## CsKPdO2 (C2/m)
r2SCAN meta-GGA results
lowest optical phonon at the zone centre (negative if imaginary): 53.69 cm⁻¹

## Sc3Au2Cu (P4/mmm)
SevenNet-0 (machine-learned potential) results
lowest optical phonon at the zone centre (negative if imaginary): 42.28 cm⁻¹

## Bi₃SbS₄Br₄ (P1), +1.2% isotropic strain within the (100) plane
HSE06+D3(BJ) results
lowest optical phonon at the zone centre (negative if imaginary): 34.74 cm⁻¹

## La2PdCuGe2 (P-6m2)
HSE06 hybrid DFT results
lowest optical phonon at the zone centre (negative if imaginary): 37.81 cm⁻¹

## RbLiZnO₂ (P3m1)
DFT (PBEsol) results
lowest optical phonon at the zone centre (negative if imaginary): 84.49 cm⁻¹
mean electronic relative permittivity: 3.889
mean lattice thermal conductivity at 300 K: 4.966 W/(m K)
lattice thermal conductivity across the c axis at 300 K: 5.478 W/(m K)
lattice thermal conductivity along the c axis at 300 K: 3.941 W/(m K)
mean lattice thermal conductivity at 300 K with a single isotope of each element: 5.031 W/(m K)

## TiMoSSe₃ (P3m1)
r²SCAN+D3(BJ) results
lowest optical phonon at the zone centre (negative if imaginary): 25.62 cm⁻¹

## XeF2 (I4/mmm), at 6 GPa
PET-OMAD-S+D3(BJ) (machine-learned potential) results
lowest optical phonon at the zone centre (negative if imaginary): 186.4 cm⁻¹

## Ni₂AuGa (Fm-3m)
r2SCAN meta-GGA results
lowest optical phonon at the zone centre (negative if imaginary): 148.1 cm⁻¹